Simulation summary

[r2SCAN meta-GGA] NaYRuH₆ (F-43m, no. 216): shear modulus of elasticity = 48.6 GPa, Young's modulus E = 119 GPa, lateral contraction ratio ν = 0.22, mass per unit volume = 4.25 g/cm³, bulk modulus (K) = 71.2 GPa, elastic anisotropy index Aᵁ = 0.01
[r2SCAN meta-GGA] RhPdGe₂ (Pmc2₁, no. 26): shear modulus of elasticity = 60.2 GPa, Young's modulus E = 160 GPa, lateral contraction ratio ν = 0.33, mass per unit volume = 9.44 g/cm³, bulk modulus (K) = 151 GPa, elastic anisotropy index Aᵁ = 2.1
[r2SCAN meta-GGA] BiInF₆ (R-3, no. 148): shear modulus of elasticity = 13.4 GPa, Young's modulus E = 28.4 GPa, lateral contraction ratio ν = 0.06, mass per unit volume = 5.37 g/cm³, bulk modulus (K) = 6.2 GPa, elastic anisotropy index Aᵁ = 8.9
[r2SCAN meta-GGA] Sc₂Ir₆C (Fm-3m, no. 225): shear modulus of elasticity = 152 GPa, Young's modulus E = 386 GPa, lateral contraction ratio ν = 0.27, mass per unit volume = 16.4 g/cm³, bulk modulus (K) = 280 GPa, elastic anisotropy index Aᵁ = 0.09
[r2SCAN meta-GGA] Rh2ZnIn2 (P4/mbm): shear modulus of elasticity = 48.4 GPa, Young's modulus E = 130 GPa, lateral contraction ratio ν = 0.35, mass per unit volume = 9.67 g/cm³, bulk modulus (K) = 141 GPa, elastic anisotropy index Aᵁ = 0.74
[r2SCAN+U] MgNi₂TeO₆ (P2₁/c, no. 14): shear modulus of elasticity = 87.1 GPa, Young's modulus E = 218 GPa, lateral contraction ratio ν = 0.25, mass per unit volume = 5.81 g/cm³, bulk modulus (K) = 140 GPa, elastic anisotropy index Aᵁ = 0.31
[r2SCAN meta-GGA] Ti₂NbTe (P4/mmm, no. 123): shear modulus of elasticity = 68.6 GPa, Young's modulus E = 176 GPa, lateral contraction ratio ν = 0.28, mass per unit volume = 7.19 g/cm³, bulk modulus (K) = 133 GPa, elastic anisotropy index Aᵁ = 0.24
[r2SCAN+rVV10] BaGaSb3 (Cc): shear modulus of elasticity = 11.4 GPa, Young's modulus E = 30.5 GPa, lateral contraction ratio ν = 0.34, mass per unit volume = 5.60 g/cm³, bulk modulus (K) = 31.6 GPa, elastic anisotropy index Aᵁ = 2.8
[r2SCAN meta-GGA] Sc8RhGa2 (C2/m): shear modulus of elasticity = 30.6 GPa, Young's modulus E = 80.6 GPa, lateral contraction ratio ν = 0.32, mass per unit volume = 4.31 g/cm³, bulk modulus (K) = 73.6 GPa, elastic anisotropy index Aᵁ = 1.2
[r2SCAN meta-GGA] marcasite-type RuSb2 (Pnnm): shear modulus of elasticity = 88.2 GPa, Young's modulus E = 215 GPa, lateral contraction ratio ν = 0.22, mass per unit volume = 8.87 g/cm³, bulk modulus (K) = 124 GPa, elastic anisotropy index Aᵁ = 0.56; vs measured: density = 9.063 g/cm³ (loellingite, 298 K)
[r2SCAN meta-GGA] Ti6FeCo (I4/mmm): shear modulus of elasticity = 63.4 GPa, Young's modulus E = 162 GPa, lateral contraction ratio ν = 0.28, mass per unit volume = 5.49 g/cm³, bulk modulus (K) = 123 GPa, elastic anisotropy index Aᵁ = 0.36
[r2SCAN+rVV10] WMoTeSe2S (P3m1): shear modulus of elasticity = 35.4 GPa, Young's modulus E = 86.3 GPa, lateral contraction ratio ν = 0.22, mass per unit volume = 7.83 g/cm³, bulk modulus (K) = 39.8 GPa, elastic anisotropy index Aᵁ = 3.8
[r2SCAN meta-GGA] Ca₄RhO₆ (R-3c, no. 167): shear modulus of elasticity = 52.6 GPa, Young's modulus E = 138 GPa, lateral contraction ratio ν = 0.31, mass per unit volume = 4.31 g/cm³, bulk modulus (K) = 119 GPa, elastic anisotropy index Aᵁ = 0.68
[r2SCAN meta-GGA] Zr₃Pt₂In₃ (P-62m, no. 189): shear modulus of elasticity = 54.0 GPa, Young's modulus E = 142 GPa, lateral contraction ratio ν = 0.32, mass per unit volume = 10.2 g/cm³, bulk modulus (K) = 127 GPa, elastic anisotropy index Aᵁ = 0.52
[r2SCAN+rVV10] AgSnTe₂ (R-3m, no. 166): shear modulus of elasticity = 27.6 GPa, Young's modulus E = 71.7 GPa, lateral contraction ratio ν = 0.30, mass per unit volume = 7.35 g/cm³, bulk modulus (K) = 59.6 GPa, elastic anisotropy index Aᵁ = 0.60
[r2SCAN+rVV10] K₂US₃ (C2/m, no. 12): shear modulus of elasticity = 22.9 GPa, Young's modulus E = 57.6 GPa, lateral contraction ratio ν = 0.26, mass per unit volume = 4.19 g/cm³, bulk modulus (K) = 38.9 GPa, elastic anisotropy index Aᵁ = 0.60
[r2SCAN meta-GGA] CsNbO₃ (P2₁/c, no. 14): shear modulus of elasticity = 17.4 GPa, Young's modulus E = 46.0 GPa, lateral contraction ratio ν = 0.32, mass per unit volume = 4.79 g/cm³, bulk modulus (K) = 41.2 GPa, elastic anisotropy index Aᵁ = 0.85
[r2SCAN meta-GGA] Ti₃NbZn₂ (P4/mmm, no. 123): shear modulus of elasticity = 43.3 GPa, Young's modulus E = 115 GPa, lateral contraction ratio ν = 0.33, mass per unit volume = 6.24 g/cm³, bulk modulus (K) = 111 GPa, elastic anisotropy index Aᵁ = 2.4
[r2SCAN meta-GGA] ZrPtAl (P-62m, no. 189): shear modulus of elasticity = 54.2 GPa, Young's modulus E = 146 GPa, lateral contraction ratio ν = 0.35, mass per unit volume = 9.78 g/cm³, bulk modulus (K) = 165 GPa, elastic anisotropy index Aᵁ = 2.0
[r2SCAN+rVV10] Lu₂Te₃ (Fddd, no. 70): shear modulus of elasticity = 27.0 GPa, Young's modulus E = 65.6 GPa, lateral contraction ratio ν = 0.22, mass per unit volume = 7.49 g/cm³, bulk modulus (K) = 38.5 GPa, elastic anisotropy index Aᵁ = 0.21; vs measured: density = 7.8 g/cm³ (orthorhombic, 298 K)
[r2SCAN meta-GGA] CaZn₃ (Pnma, no. 62): shear modulus of elasticity = 27.1 GPa, Young's modulus E = 69.9 GPa, lateral contraction ratio ν = 0.29, mass per unit volume = 5.22 g/cm³, bulk modulus (K) = 55.2 GPa, elastic anisotropy index Aᵁ = 0.56
[r2SCAN meta-GGA] Sr₃WN₄ (Pmn2₁, no. 31): shear modulus of elasticity = 17.4 GPa, Young's modulus E = 48.7 GPa, lateral contraction ratio ν = 0.40, mass per unit volume = 5.38 g/cm³, bulk modulus (K) = 74.0 GPa, elastic anisotropy index Aᵁ = 5.3
[r2SCAN meta-GGA] Cu₂SiP₂ (I-42d, no. 122): shear modulus of elasticity = 50.3 GPa, Young's modulus E = 131 GPa, lateral contraction ratio ν = 0.30, mass per unit volume = 4.61 g/cm³, bulk modulus (K) = 112 GPa, elastic anisotropy index Aᵁ = 0.28
[r2SCAN meta-GGA] Y2Rh3Sn5 (Cmc21): shear modulus of elasticity = 45.3 GPa, Young's modulus E = 119 GPa, lateral contraction ratio ν = 0.32, mass per unit volume = 8.53 g/cm³, bulk modulus (K) = 109 GPa, elastic anisotropy index Aᵁ = 0.15